Within transition-state theory on optB88-vdW//r2SCAN+rVV10 (no better than guessing on published processes), the initial uptake of tricarbonyl(trimethylenemethane)ruthenium after the inhibitor trimethoxy(propyl)silane (100 Pa; a layer with a one-molecule gap in each cell wherever it stays) on TiN(111) with a full O layer on the sites of the next N layer and one third of the O terminated by H, versus amorphous SiO2 (4.1 OH/nm²) (precursor pressure at the surface 10 Pa) (remark: r2SCAN+rVV10 missed its lab check on sticking probabilities; first steps on ideal surfaces, not a film's selectivity; one patch of a glass that a learned potential made; the limits are for a further step that takes 1 s or no time; the reference surface relaxed to a lower form; the slab has a lower form; this approach missed its lab check on selectivity; uptake on oxidised TiN is rough) is found to have a lower limit of log10 of the uptake rate on oxidised TiN over that on SiO2 (150 °C) of -3.4, a lower limit of log10 of the uptake rate on oxidised TiN over that on SiO2 (250 °C) of -0.4, a lower limit of log10 of the uptake rate on oxidised TiN over that on SiO2 (350 °C) of -2.3, a upper limit of log10 of the uptake rate on oxidised TiN over that on SiO2 (150 °C) of 4.6, a upper limit of log10 of the uptake rate on oxidised TiN over that on SiO2 (250 °C) of 13.6 and a upper limit of log10 of the uptake rate on oxidised TiN over that on SiO2 (350 °C) of 12.2.